At the HSE06 hybrid DFT level, Ca₅NbO₆ (space group C2/m, no. 12) (remark: doubtful: a missing or small moment may come from starting with too little spin, or none) shows a density of states within about 0.4 eV of the Fermi level of 0.211 states/eV per atom.
According to HSE06 hybrid DFT, Cd2Zn3STe4 (space group R3m) has a mean electron mass of 0.15 m_e.
At the HSE06 hybrid DFT level, NiPd₅Ag₂ (space group P2/m, no. 10) shows a density of states within about 0.2 eV of the Fermi level of 0.324 states/eV per atom, a spin polarisation near the Fermi level of -28.51 % and a largest spin moment on one atom of 1.575 μB.
According to HSE06 hybrid DFT, RbLiPtF₆ (space group P312, no. 149) has a calculated smallest direct gap of 5.020 eV.
At the PET-OMat-S (machine-learned potential) level, Ti₃NbAl₂Ru₆ (space group C2/m, no. 12) shows a shear modulus (Hill average) of 104.0 GPa, a Young's modulus (Hill average) of 267.2 GPa, a highest zone-centre vibration of the computed cell of 316.9 cm⁻¹, an energy of mixing from TiNbRu2 and TiAlRu2 in the P4/mmm structure of -60.57 meV/atom, a Poisson's ratio (Hill average) of 0.285 and a longitudinal speed of sound in a polycrystal of 6.362 km/s.
According to r2SCAN meta-GGA, quaternary Heusler MnCoNiSn (space group F-43m) (+0.5% biaxial strain in the (001) plane) (remark: without LO-TO splitting) has a top optical phonon of 234 cm-1.
At the vdW-DF level, Zr₃RuCd₂ (space group P4/mmm, no. 123) shows a density of states within about 0.2 eV of the Fermi level of 0.984 states/eV per atom.
According to DFT (PBEsol), LiGaC (space group F4̄3m, no. 216) has a hole mass (harmonic mean over directions) of 0.279 m_e, a shear modulus (Hill average) of 125.2 GPa, a Young's modulus (Hill average) of 283.6 GPa, an elastic constant C11 of 339.8 GPa and an elastic constant C12 of 23.17 GPa.
At the r²SCAN+D3(BJ) level, rhombohedral bismuth(III) telluride (pressurized to 1.5 GPa) shows a lattice constant a of 4.353 Å, a lattice constant c of 30.58 Å, a density of 7.950 g/cm³, a mean distance to the nearest neighbour of 3.080 Å, a shortest distance from Te to its first shell of neighbours of 3.043 Å and a longest distance from Te to its first shell of neighbours of 3.226 Å. In the lab, Bi2Te3 (tetradymite type, R-3m) at ambient pressure shows a = 4.386 Å. In the lab, Bi2Te3 (tetradymite, R-3m) at ambient pressure shows a density of 7.7 g/cm³.
At the SevenNet-l3i5 (machine-learned potential) level, RuIrNiAl₃ (space group P4mm, no. 99) (remark: without LO-TO splitting) shows a top optical phonon of 391 cm-1.
At the DFT (PBEsol) level, MgAg₂GeS₄ (space group P4̄2m, no. 111) shows a mean electron mass of 0.30 m_e.
According to HSE06 hybrid DFT, trigonal AgC2N3 (space group P3121) (+2.25% shear strain between [0001] and [11-20]) has a calculated band gap of 4.48 eV.
At the DFT (PBEsol) level, HfCoGe (space group P4/nmm, no. 129) shows a volume of 15.0 Å³/atom.
At the MGGAC level, Cs₅ClI₄ (space group Immm, no. 71) shows a calculated band gap of 5.35 eV.
At the HISS+SOC level, TaPd₂Al (space group P4/mmm, no. 123) shows a lowest optical phonon at the zone centre (negative if imaginary) of 119.0 cm⁻¹.
According to PET-MAD-S 1.6 (machine-learned potential), In₄P₃As (space group P3m1, no. 156) (uniaxial [0001] strain of +1.6%) has a volume of 26.6 Å³/atom.
According to HSE06 hybrid DFT, rubidium azide (space group P4/mmm, no. 123) has a volume of 20.2 Å³/atom.
According to HSE06 hybrid DFT, IrPd (space group R3̄m, no. 166) has a volume of 14.3 Å³/atom.
At the DFT (PBEsol) level, In₂Al₅As₄Sb₃ (space group R3m, no. 160) (keeping the Ga₂Al₅As₄Sb₃ lattice) shows a lowest optical phonon at the zone centre (negative if imaginary) of 21.43 cm⁻¹.
At the r2SCAN meta-GGA level, ZnCd₂Al₂Te₆ (space group P1, no. 1) shows an energy of formation of -0.55 eV/atom.
According to optB88-vdW, TiIrPtAu (space group Pmmm) (on the lattice of TiIrPtNi) has a density of states within about 0.2 eV of the Fermi level of 0.436 states/eV per atom and a mean Fermi velocity of 2.900 10⁵ m/s.
According to DFT (PBEsol), Cu₂ZnGeSe₂STe (space group P1, no. 1) has a calculated band gap of 0.00 eV.
According to HSE06 hybrid DFT, Ba₂FeGa (space group R3m, no. 160) has a largest spin moment on one atom of 2.930 μB.
At the DFT (PBEsol) level, Sn₂Te₂SeS (space group Pm, no. 6) shows a density of states within about 0.2 eV of the Fermi level of 0.369 states/eV per atom, a shear modulus (Hill average) of 9.65 GPa, a Young's modulus (Hill average) of 24.89 GPa, a resistivity times mean free path, ρλ (mean over directions) of 31.41 10⁻¹⁶ Ω m², a Poisson's ratio (Hill average) of 0.290 and a longitudinal speed of sound in a polycrystal of 2.316 km/s.
At the MS-PBEl level, Mg₃Sc₃Cu₂ (space group P6̄2m, no. 189) shows an energy of formation of -0.13 eV/atom.
According to TM, ZrV4W (space group F-43m) (on the lattice of TiV4W) has a calculated band gap of 0.00 eV.
At the B3LYP+SOC level, monoclinic indium germanate shows a calculated smallest direct gap of 4.117 eV. As measured, it has a band gap of 4.43 eV.
At the r2SCAN meta-GGA level, YMnAl₂ (space group Cmcm, no. 63) shows a volume of 19.4 Å³/atom.
At the PET-MAD-S 1.6 (machine-learned potential) level, Cu5Bi (space group C2/m) (remark: without LO-TO splitting) shows a top optical phonon of 204 cm-1.
According to HSE06 hybrid DFT, BaCaIrAgN (space group Imma, no. 74) ((001) plane strained biaxially by +1%) has a density of states within about 0.2 eV of the Fermi level of 0.368 states/eV per atom, an energy relative to the unstrained cell of 2.829 meV/atom and a mean in-plane stress, positive in tension of 1.986 GPa.
At the HSE06 hybrid DFT level, Pd₃PtAg₂S₆ (space group P3̄m1, no. 164) (pressurized to 4 GPa) shows a calculated band gap of 1.23 eV.
At the WC level, Nb₃Zn (space group Pm3̄m, no. 221) shows a density of states within about 0.2 eV of the Fermi level of 1.261 states/eV per atom.